Computed values

| Compound | Case | Method | Remark | Result |
|---|---|---|---|---|
| Ta on Hf's site near the interface of amorphous HfO2 on amorphous InGaZn4O7 | 0.8 Å into the amorphous HfO2 from interface 1, at a site bonded to 5 O, Fermi level at the VBM of amorphous InGaZn4O7, against bcc Ta and hcp Hf | HSE06 hybrid DFT | one site in one model; includes a wider rearrangement of the stack; a hybrid's energy for a metal is a doubtful reference; not checked against measurements | formation energy, charge state +1 -1.94 eV |
| interstitial H near the interface of HfSiO4 on Si(001) | 7.6 Å into the amorphous HfSiO4 from interface 2, the lower (001) face of Si against HfSiO4, bonded to 1 O at charge +1, bonded to 1 Si at charge -1, Fermi level at the VBM of Si, against H2 molecules | HISS | one site in one model; not checked against measurements | formation energy, charge state +1 0.20 eV; formation energy, charge state -1 1.43 eV |
| Ga on Si's site near the interface of Si3N4 on the polar faces of Al0.25Ga0.75N | 4.0 Å into the amorphous Si3N4 from interface 1, the metal face, (0001), of Al0.25Ga0.75N against Si3N4, at a site bonded to 4 N, Fermi level at the VBM of Al0.25Ga0.75N, against α-Ga and Si | HSE06 hybrid DFT | one site in one model; a hybrid's energy for a metal is a doubtful reference; not checked against measurements | formation energy, charge state 0 4.12 eV; formation energy, charge state -1 5.11 eV |
| Mo(CH3NCH2)(N(CH3)2) adsorbed on Si-terminated Mo3Si(110) precovered with 14.8 Si per nm² | 1.35 nm² of surface per periodic cell | r2SCAN+rVV10//rev-vdW-DF2 | the same calculation in rev-vdW-DF2 missed its lab check on clean surfaces; the surface itself rearranges; the layer has a lower arrangement that the search missed | formation energy relative to Mo(s), CH4(g), NH3(g) and H2(g) 3.32 eV; E_ads − E_ads(clean surface), positive if weaker 0.24 eV |
| interstitial O near the interface of Al2O3 on cation-terminated In0.5Ga0.5As(001) | 5.8 Å into the amorphous Al2O3 from interface 1, the upper cation-terminated (001) face of In0.5Ga0.5As against Al2O3, bonded to 2 Al + 1 O at charge 0, bonded to 3 Al at charge -2, Fermi level at the VBM of In0.5Ga0.5As, against O2 molecules | HSE06 hybrid DFT | one site in one model; includes a wider rearrangement of the stack; not converged with the cell's size; not checked against measurements | formation energy, charge state -2 -0.53 eV |
| O monovacancy near the interface of ZnO(11-20) capped with amorphous Al2O3 | 0.8 Å into the amorphous Al2O3 from interface 2, at a site bonded to 2 Al + 1 Zn, Fermi level at the VBM of ZnO, against O2 molecules | HSE06 hybrid DFT | one site in one model; not converged with the cell's size; not checked against measurements | formation energy, charge state +1 3.50 eV; formation energy, charge state 0 5.78 eV |
| PF2 adsorbed on Rh(100) | - | rev-vdW-DF2 | this method missed its lab check | formation energy E_f with respect to gaseous HF, PH3 and H2 -3.07 eV |
| amorphous indium gallium zinc oxide (In:Ga:Zn = 1:2:1 in atomic ratio) with interstitial chlorine | site where it sits as a chloride ion in charge state -1, Cl bonded to Zn at 2.30 Å and In at 2.82 Å, EF at the CBM, relative to ½Cl2 | HISS | a learned potential made the glass; not checked against measurements; one site in one model | formation energy of the defect in the -1 charge state -0.49 eV |
| Ga-on-Si substitution near the SiO2/polar Al0.25Ga0.75N interfaces | 1.2 Å into the amorphous SiO2 from interface 2, the N face, (000-1), of Al0.25Ga0.75N against SiO2, at a site bonded to 1 N + 3 O, Fermi level at the VBM of Al0.25Ga0.75N, against α-Ga and Si | HISS | one site in one model; a hybrid's energy for a metal is a doubtful reference; not checked against measurements | formation energy, charge state 0 4.15 eV; formation energy, charge state -1 5.23 eV |
| Ge vacancy near the SiO2/Ge(001) interface | 0.8 Å into the Ge from interface 1, at a site bonded to 2 Ge + 2 O, Fermi level at the VBM of Ge, against Ge | HSE06 hybrid DFT | one site in one model; includes a wider rearrangement of the stack; not converged with the cell's size; not checked against measurements | formation energy, charge state +1 2.65 eV; formation energy, charge state 0 2.37 eV |
| SiH2 adsorbed on Ru/Si-terminated CsCl-type RuSi(110) precovered with 14.4 Si per nm² | 0.97 nm² cell | RPBE//rev-vdW-DF2 | the same calculation in rev-vdW-DF2 missed its lab check on clean surfaces; the surface itself rearranges | ΔE_form (ref. SiH4(g) and H2(g)) 0.11 eV; E_ads − E_ads(clean surface), positive if weaker 0.51 eV |
| EtCp adsorbed on Al/Ru-terminated RuAl(110) | - | optB88-vdW//rev-vdW-DF2 | the same calculation in rev-vdW-DF2 missed its lab check | ΔE_form (ref. CH4(g) and H2(g)) 5.33 eV |
| adsorbed HCOO on Ru(0001) with preadsorbed Cl at 5.9 atoms/nm² | 1.02 nm² of surface per periodic cell | optB88-vdW//rev-vdW-DF2 | the same calculation in rev-vdW-DF2 missed its lab check on clean surfaces | formation energy E_f with respect to gaseous H2O, CH4 and H2 0.67 eV; E_ads − E_ads(clean surface), positive if weaker 0.14 eV |
| one added water molecule (whole or as two hydroxyls) in amorphous Ga-Zn oxide (Ga:Zn = 1:2) | at a site beside a void where it rests at charge 0 as two hydroxyls, with O bonded to Ga at 1.90 Å, Zn at 2.03 Å, Zn at 2.44 Å, and O bonded to Zn at 1.99 Å, Zn at 2.05 Å, Zn at 2.36 Å, Fermi level at the conduction band minimum, against water vapour | HSE06 hybrid DFT | a learned potential made the glass; not checked against measurements, and a related check on crystals missed; without dispersion; one site in one model | formation energy of the defect in the 0 charge state -0.60 eV |
| CCCC(C)O* on Al/Cu-terminated η2-CuAl(001), Miller indices in the b < c < a setting | - | rev-vdW-DF2 | this method missed its lab check; the surface itself rearranges | formation energy E_f with respect to gaseous CH4, H2O and H2 8.81 eV |
| Hf(CpH)(NH2)Cl adsorbed on Hf/N-terminated HfN(100) | - | optB88-vdW//rev-vdW-DF2 | the same calculation in rev-vdW-DF2 missed its lab check | formation energy relative to Hf(s), CH4(g), HCl(g), NH3(g) and H2(g) 0.07 eV |